Calculated properties

crystal, space group, case, method, result
trigonal Si3C2Ge, P3m1, -, r²SCAN, lattice constant a 3.261 Å; lattice constant c 8.547 Å; density 3.816 g/cm³; mean distance to the nearest neighbour 1.967 Å
monoclinic FeNbO2S2, Pm, at 8 gigapascals, GGA-PBEsol, volume 12 Å³/atom
orthorhombic CuSn4, Ccce, -, GGA-PBEsol, volume 23 Å³/atom
SnZrO3, P4mm, -, GGA-PBEsol, hole mass (harmonic mean over directions) 0.499 m_e